| Formula | Symmetry | Case | Method | Remark | Result |
|---|---|---|---|---|---|
| LaAlO | P4/nmm | - | HSE06 | - | DOS near EF (about ±0.2 eV) 0.384 states/eV per atom |
| Zr₂Pt₂Se₅Te₃ | P3m1 | -1.2% biaxial strain parallel to (0001) | r2SCAN+D3(BJ) | - | cell length a 3.810 Å; c 23.55 Å; mass density 7.572 g/cm³; avg. NN distance rNN 2.650 Å; shortest Pt–neighbor distance in the first coordination shell 2.552 Å; maximum first-shell bond length around platinum 2.635 Å |
| RhAgRu₆ | P2/m | - | WC | - | DOS near EF (about ±0.2 eV) 1.060 states/eV per atom |
| Al₂SeSCl₂ | Pm | +1.2% [010] uniaxial strain | TASK | doubtful | reciprocal of the direction-averaged inverse hole effective mass 2.113 mₑ |